Computed values

Formula	Space group	System	Functional	Remark	Result
gaseous ZrCl2(OMe)2	-	name: dichlorodimethoxozirconium	G0W0@ωB97X-D3(BJ)//ωB97X-D3(BJ)	not checked against measurements	binding energy of occupied level 1, counted from the highest, with levels of like energy grouped 11.1 eV; binding energy of occupied level 2, counted from the highest, with levels of like energy grouped 11.1 eV; binding energy of occupied level 3, counted from the highest, with levels of like energy grouped 11.6 eV; binding energy of occupied level 4, counted from the highest, with levels of like energy grouped 11.8 eV; binding energy of occupied level 5, counted from the highest, with levels of like energy grouped 12.2 eV; binding energy of occupied level 6, counted from the highest, with levels of like energy grouped 12.5 eV
bare silicon (111) in the adatom and rest-atom (2×2) reconstruction	-	Cl atom (in Cl3Si; bonded to Si; one of 3 alike) of reacted SiCl4 (split into Cl3Si (on Si) and Cl (on Si)), adsorption density 0.65 nm⁻²	r2SCAN+rVV10	the real surface's full reconstruction is left out; other products may be lower	Cl–Si bond length 2.05 Å; vertical offset Δz from the highest non-H atom of the pre-adsorption surface 2.0 Å
wurtzite ZnO(10-10) surface, hydroxylated to 3.0 terminal OH nm⁻² and 3.0 bridging OH nm⁻², with 3.0 H2O nm⁻²	-	reaction O-H* + InMe3 → O-InMe2* + CH4 (first ligand exchange), cell cross-section 1.34 nm² parallel to the surface	rev-vdW-DF2//r2SCAN+rVV10	not checked against measurements; other bonds change too	adsorption energy before reaction (negative if bound) -0.80 eV
ordered Hf0.5Zr0.5O2	Pc	substitutional Sr impurity at the Hf site (Sr_Hf), polar orthorhombic phase, Hf and Zr in alternate (001) planes, charge -1, spin 1/2, about C1 symmetry, nucleus: Sr with 8 O at 2.32 to 3.06 Å, part of the defect, 2.34 Å from the atom with the most spin	HSE06	this charge is never the stable one; the isotropic part lacks core polarization	isotropic ⁸⁷Sr hyperfine coupling constant -18.9 MHz; axial hyperfine constant b(⁸⁷Sr) (with A∥ = a + 2b) -6.83 MHz
monoclinic ZrO2	P21/c	F on O's site next to La on Zr's site, charge +1, spin 1/2, on the O site with 3 Zr at a mean 2.09 Å, about C1 symmetry	r2SCAN on HSE06 geometries	a lower, rearranged state exists	spin population summed over all F atoms 0.00 electrons; spin population summed over all La atoms 0.03 electrons; spin population summed over all O atoms 1.00 electrons; spin population summed over all Zr atoms -0.03 electrons
α-quartz silica	P3221	substitutional C impurity at the O site neighboring a Cu interstitial defect (C_O–Cu_i), total spin moment of 1 μB in the -2 charge state and 0 μB in the -3 charge state, with a metastable structure in the -2 charge state	HISS	one charge is never the lowest (negative U); an unsure charge correction; this method missed its lab check	ε(2−/3−) − E_v 6.59 eV; E_c − ε(2−/3−) 2.38 eV
pyridine adsorbed on AlN(0001), with three F for every four top Al atoms	-	non-dissociative adsorption, θ = 1.00 nm⁻²	RPBE-D3//r2SCAN+rVV10	not checked against measurements; the slab has an unscreened polarization field; a bond of the surface opens	ΔE_ads (negative means binding) -2.17 eV
a-HfO2 dosed with 10.0 HCl per nm², starting from the bare surface	-	recoil ejection of HCl from the surface, non-covalently held HCl, kicked as one body along the outward normal with 0.4014 eV, Cl depth 1.31 Å from the topmost atom, 1.19 nm² cell, 0 K, one trajectory	r2SCAN molecular dynamics	may be off, as the trajectory didn't conserve energy well; a learned potential made the glass	kinetic energy of the HCl centre-of-mass motion normal to the surface after 35.8 fs 0.34 eV; kinetic energy of the HCl centre-of-mass motion normal to the surface after 74.8 fs 0.27 eV; kinetic energy of the HCl centre-of-mass motion normal to the surface after 119.8 fs 0.21 eV; kinetic energy of the HCl centre-of-mass motion normal to the surface after 169.3 fs 0.17 eV; kinetic energy of the HCl centre-of-mass motion normal to the surface after 224.8 fs 0.14 eV; kinetic energy of the HCl centre-of-mass motion normal to the surface after 286.3 fs 0.11 eV
Si(NH2)3-NH2 + HF reaction in water (Si–N bond breaking, silicon nitride cluster model)	-	6 additional explicit water molecules, 1 M etchant, associative mechanism	PBE0-D3(BJ)/SMD//B3LYP-D4	this method missed its lab check	G_rel of the reactant complex (RC) at 25 °C, with the infinitely separated reactants set to zero -16.9 kJ/mol; Gibbs free energy of the first transition state (Si-F bond formation) relative to the separated reactants at 25 °C 11.4 kJ/mol; ΔG(INT) vs. separated reactants (adduct, 25 °C) -47.1 kJ/mol; ΔG‡(TS2) with respect to the separated reactants for Si–N bond scission at 25 °C -22.3 kJ/mol; G(product complex) − G(separated reactants) at 25 °C -95.0 kJ/mol
alpha-gallium nitride	-	substitutional Al impurity at the Ga site neighboring a substitutional Be impurity at the Ga site (Al_Ga–Be_Ga), charge 0, spin 1/2, about Cs symmetry, nucleus: Ga with 4 N at 1.94 to 1.95 Å, 4.36 Å from the atom with the most spin, mean of 2 alike	DD-PBE0 on HSE06 geometries	the isotropic part lacks core polarization	A_iso(⁶⁹Ga) -5.98 MHz; ⁶⁹Ga anisotropic hyperfine parameter b (A∥ = a + 2b) 0.83 MHz
TaP (tantalum phosphide)	I41md	unsupported 0.57-nm-thick nanosheet with (001) faces, made, thickness: 4 atomic layers, termination: asymmetric (Ta on top), top-side adsorbate: ordered Cl at 9 atoms/nm², temperature: 300 K, transport axis: in-plane <100> with the higher conductance	PBEsol on rescaled r2SCAN geometries	not checked against measurements	width-normalised Sharvin conductance G_Sh/W 5.58 G₀/nm; conductance per unit cross-section in the ballistic limit 0.764 ×10¹⁵ S/m²; ballistic conductance per unit area normalised by its bulk value 15.0; σ/σ_bulk (same constant τ) 10.3
bare bixbyite In2O3(111)	-	C atom (bonded to 3 H and O) of intact adsorbed MeOH, coverage 0.56 per nm²	r2SCAN on r2SCAN+rVV10 geometries	-	Q_Bader of C (ground state) 0.48 e; Q_Bader of C (final state, incl. core-hole charge) -0.59 e; number of electrons gained by the adsorbate on core-hole formation from Bader analysis, which overestimates the charge transfer 0.14
Si2H6* → 2 SiH3* step on the Si-terminated NbSi2(10-12) surface at a precoverage of 3.9 N(CH3)2 per nm²	-	1.53 nm² of surface per periodic cell	optB88-vdW//rev-vdW-DF2	the same calculation in rev-vdW-DF2 missed its lab check on clean surfaces' barriers; the layer rearranges into a higher form than its reference, and a lower one may exist; an earlier saddle may be higher	reverse activation barrier from the separately adsorbed products 1.02 eV; transition-state energy referenced to the vapour-phase reactant 0.11 eV
gaseous GeCl3(NCO)	-	name: trichloro(isocyanato)germane	binary-encounter-Bethe (BEB) theory on Hartree-Fock orbitals with an ωB97M-V threshold	this method missed its lab check	maximum total ionisation cross section by electron impact 14.7 Å²
the second transition state in the aqueous oxidation of the In-P bond of InCl2(H2O)-PH2 (a cluster model of InP) by H2O2	-	3 further explicit waters, etchant at 1 mol/L, multistep oxidation; at this point: In-O forms and H transfer	B3LYP-D4/C-PCM	-	imaginary frequency (absolute value) 991 cm-1; bond-forming In–O distance 2.504 Å
amorphous Si3N4 with 4.3 NH2 and 4.3 NH per nm²	-	etch step (*N)SiF3 + HF(g) + HF(g) → *NH + HF(g) + SiF4(g) (HF breaking the last Si-N back bond, with a second HF as the proton's relay; once the site has reacted with 2 HF), at the Si that starts bonded to F at 1.57, F at 1.58, F at 1.59 and N at 1.68 Å, whose 1.68 Å bond breaks, 1.16 nm² cell	rev-vdW-DF2//r2SCAN+rVV10	not checked against measurements; a proton is already shared or passed in the adsorbed state; one patch of a glass that a learned potential made; one site of one small amorphous model; the reference surface relaxed to a lower form; the surface is metastable, as it has a lower form	total binding energy of the two coadsorbed reactants relative to the free molecules and surface (negative if bound) -1.73 eV